antipolar orthorhombic (Pbca) Hf₀.₅Zr₀.₅O₂ doped with 3.12 cat.% Sr, charge-compensated by oxygen vacancies on 1.56% of the O sites, clamped to the polar phase's (111) plane at -3% biaxial strain, in its own lowest orientation, one quasi-random Zr16Hf15SrO63 cell
functional: HSE06 on r2SCAN+rVV10 geometries
remark: not checked against measurements
energy relative to the polar Pca21 film: -25.2 meV per formula unit

Ge(100)-(2×1) with the dangling bond of every dimer atom saturated by one H, adsorbed product of the step Ge-H* + AlMe3 → Ge-AlMe2* + CH4, coverage 0.78 per nm²
functional: r2SCAN on r2SCAN+rVV10 geometries
remark: the product may have lower forms
shift of the vacuum level by the adsorbate (relative to the adsorbate-free surface): -0.28 eV

α-cristobalite SiO2(101) with 4.9 single silanols per nm², band of the bend of OH bonded to Si (mixed with the Si-O stretch of OH bonded to Si; motion of the slab's own bonds; one mode per cell) at the reacting site before the step B-O-H* + Hf(NMe2)4 → B-O-Hf(NMe2)3* + HNMe2 (earlier: BCl3 binds at O-H and loses Cl as HCl, then H2O replaces the grafted group's Cl with OH, releasing HCl (twice)), 1.6 nm² cell
functional: r2SCAN+rVV10
remark: not checked against measurements
infrared intensity (per cell, field normal to the surface): 34 km/mol

Si0.5Ge0.5(100), with OH on each dimer's Si and H on its Ge, on alternate sides of the row, band of the bend of GeH bonded to three Si (2 modes per cell) at the reacting site after the step O-H* + SiMe3(NMe2) → O-SiMe3* + HNMe2, 1.2 nm² cell
functional: rev-vdW-DF2
remark: one random arrangement of the alloy; the product may have lower forms
harmonic wavenumber (intensity-weighted mean): 537 cm-1

the reaction Si3H8* → SiH3SiH2SiH2* + H* on Co/Si-terminated CoSi(100) precovered with 8.5 Cl per nm², 1.17 nm² cell
functional: r2SCAN+rVV10//rev-vdW-DF2
remark: the same calculation in rev-vdW-DF2 missed its lab check on clean surfaces' barriers; the surface itself rearranges; the layer rearranges into a higher form than its reference, and a lower one may exist; the slab's lower magnetic state isn't used; it binds differently on the clean surface; the clean surface's value is doubtful
energy of the transition state less that on the clean surface, both relative to the gas: 4.15 eV

reaction Ni(Me-amd)* → Ni* + Me-amd* on Ni/Si-terminated NiSi(010) (axes b < a < c), Me-amd: N,N'-dimethylacetamidinate
functional: RPBE//rev-vdW-DF2
remark: the barrier may be too low, as DFT didn't follow the whole path
activation barrier from the adsorbed reactant: 0.39 eV

amorphous In-Ga-Zn-O (In:Ga:Zn = 1:3:2), O atom (bonded to 1 In and 2 Ga; 2.81 Å from the defect) at an O vacancy holding two H (charge +2; as one H on metal and a hydroxyl; the missing O was bonded to 2 Ga and 2 Zn; nearest metals Zn at 1.5 Å, Ga at 1.9 Å, Zn at 2.2 Å, Ga at 2.3 Å and Ga at 3.3 Å)
functional: DFT-r2SCAN
remark: such values missed their lab check; a learned potential made the glass
quadrupole coupling C_Q of ¹⁷O: 4.87 MHz
field-gradient asymmetry η: 0.59

cubic Mo (#229), pair of Ru atoms, each substituting for Mo,, 108-site supercell, 2.95 Å apart, on lattice sites 3.15 Å apart, sharing 4 host neighbours
functional: PBEsol on rescaled r2SCAN geometries
remark: the same calculation in r2SCAN missed its lab check on indium's pairs in Cu and Ag
binding energy (positive if they attract): 0.058 eV